Computed values

Crystal; Space group; Case; Functional; Remark; Result
Pd₂Al₃; P-3m1; unsupported (11-20) film with a thickness of 0.63 nm, made, 3-layer slab at 300 K, current in the [1-100] direction; PBEsol + non-self-consistent spin-orbit coupling on rescaled r2SCAN geometries; not checked against measurements; "width-normalised Sharvin conductance GSh/W 5.14 G₀/nm; specific ballistic conductance Gb/A 0.630 ×10¹⁵ S/m²; Sharvin conductance per unit area relative to the bulk value 1.11; fraction of bulk conductivity at the same constant scattering time 0.705"
monoclinic (P21/c) HfO2 with Al on 12.5% of the cation sites and Mo on 6.25% of the cation sites; -; stress-free, one quasi-random Hf26Al4Mo2O64 cell; DFT (r2SCAN); -; "tr(ε^S)/3 (static, relative) 20.9; smallest principal component of the clamped static dielectric tensor 15.1; median principal value of the static relative permittivity tensor, constant strain 20.0; highest principal static relative permittivity at constant strain 27.5"
diamond cubic Si; Fd-3m; Au_{Si}–Mnᵢ complex, energetically preferred configuration in each charge state; hybrid DFT (HSE06); -; "ΔV_rel (q = +1, EF = EV) 12.3 Å3; charge-state +1 relaxation volume, Fermi level pinned to the conduction band edge 9.5 Å3; sensitivity of the defect formation energy to biaxial tensile strain in the (001) plane, charge state +1, electron chemical potential at the VBM -95 meV/%; dE_f/dε for uniaxial stress ∥ [110] (ε > 0 in tension, q = +1, EF = E_VBM, min. over orientations) -78 meV/%; strain coefficient of the formation energy (tension positive) for uniaxial loading along [110] with free lateral relaxation, most positive over orientations, charge +1, Fermi level at EV -10 meV/%"
a 4-atom Pt cluster on β-Si3N4(10-10) with 4.5 NH2 and 4.5 NH per nm²; -; lowest form found, unreacted with the surface; DFT-PBEsol; "the same calculation in r2SCAN+rVV10 missed its lab check; an atom lies within the surface; rests on an intact structure that is metastable against reacting with the surface"; energy gain per atom on clustering of isolated adatoms (positive if clustering is favorable) 1.09 eV
Zr-doped wurtzite ZnO with Zr on 2.08% of cation sites and charge-compensating vacancies on 2.08% of cation sites; -; zero stress, one Zn₄₆ZrO₄₈ special quasirandom structure (SQS); DFT (r2SCAN); not checked against measurements; "ε⊥^S (static, E ⊥ c) 8.95; static relative permittivity εr along c at constant strain 11.50"
isolated Co adatom on Al(111) with 25% Mo in the top layer; -; -; RPBE; "the same calculation in r2SCAN+rVV10 missed its lab check on metal adatoms; the adatom is metastable, as it's lower once it enters or rearranges the surface; the adatom is partly embedded, or the surface buckles under it; functionals disagree on its spin; the added element's arrangement is assumed"; adsorption energy referenced to the isolated gas-phase atom (negative if bound) -3.581 eV
amorphous In-Ga-Zn oxide (In:Ga:Zn = 2:1:3); -; "Zn atom (bonded to 4 O; 3.25 Å from the defect) at an O vacancy (charge +2; the missing O was bonded to 3 In and 1 Zn; nearest metals In at 2.2 Å, Zn at 2.4 Å, In at 2.4 Å, In at 2.5 Å and Zn at 2.8 Å)"; LAK on r2SCAN geometries; "such values missed their lab check; a learned potential made the glass; the sign means little, as η is near 1"; ⁶⁷Zn NMR quadrupolar coupling parameter C_Q 27.3 MHz
amorphous Ga-Zn oxide (Ga:Zn = 1:2); -; "H atom (neighbours Zn at 1.55 Å (which has 3 O); nearest O at 2.56 and 2.77 Å) at interstitial H (charge -1; as H on metal; nearest metals Zn at 1.6 Å, Ga at 2.9 Å, Zn at 3.0 Å, Zn at 3.2 Å and Ga at 3.4 Å)"; LAK on r2SCAN geometries; "such values missed their lab check, which had only other elements; a learned potential made the glass; usually not the lowest form at this charge"; "²H NMR quadrupolar coupling parameter C_Q 0.074 MHz; EFG tensor asymmetry 0.01"
amorphous phase of In-Ga-Zn-O with 2:3:1 cation stoichiometry; -; "Ga atom (bonded to 5 O; 3.55 Å from the defect) at an O vacancy holding one H (charge -1; as H on metal; the missing O was bonded to 2 In and 2 Ga; nearest metals In at 1.6 Å, In at 2.1 Å, Ga at 2.2 Å, Ga at 2.3 Å and Zn at 3.4 Å)"; DFT (r2SCAN); "such values missed their lab check; a learned potential made the glass; metals trap two of the electrons, and in HSE06 such forms are almost never as stable as charge +1"; "⁷¹Ga quadrupolar coupling constant C_Q -19.3 MHz; EFG tensor asymmetry 0.82"
amorphous In-Zn oxide (In:Zn = 5:1); -; "O atom (bonded to 4 In; 3.25 Å from the defect) at an O vacancy (charge 0; the missing O was bonded to 4 In; nearest metals In at 1.9 Å, In at 1.9 Å, In at 2.3 Å, In at 2.4 Å and In at 3.8 Å)"; DFT (r2SCAN); "not checked against measurements; a learned potential made the glass; it may ionize in a larger cell; with the core hole its sign may differ"; "ΔEB(O 1s, initial state) with respect to the pristine-film O average 0.15 eV; initial-state chemical shift of the O 1s XPS binding energy from the same atom's defect-free value 0.14 eV"
polar Pca2₁ phase of Hf₀.₇₅Zr₀.₂₅O₂ with 12.5 cat.% Sc and compensating vacancies on 3.12% of O sites; -; zero stress, single Hf₂₁Zr₇Sc₄O₆₂ SQS cell, homogeneous polarization switching with polar and spacer layers interchanged; DFT (r2SCAN); not checked against measurements; "ferroelectric switching energy barrier 40.5 meV per formula unit; end-point energy difference of the switching path (final minus initial) at fixed dopant arrangement 26.1 meV per formula unit; ferroelectric polarization Ps along c, half of the total reversal 2P_s 39.8 μC/cm²"
gas-phase oxidative addition of SiH₂Cl₂ to Cu(acac) to form CuH(SiHCl₂)(acac); -; acac: acetylacetonate; r2SCAN-D4//ωB97X-D3(BJ); "the same calculation in ωB97M-V missed its lab check on transition metals' reaction enthalpies; a species has a lower, rearranged form; a species is a high-lying triplet, not what would really form"; ΔH_rxn at 298 K 108.2 kJ mol⁻¹